First-principles data

In the lab, unstrained TiO2 (anatase, I41/amd) shows a hole mass of 0.8 m_e. Within WC, rutile TiO2 [P42/mnm] (+5.4% shear strain between [110] and [001]) is found to have a hole mass (harmonic mean over directions) of 3.357 m_e. BiVSe4 [Cmmm] was studied in revPBE, where its net moment equals 0.11 μB per atom.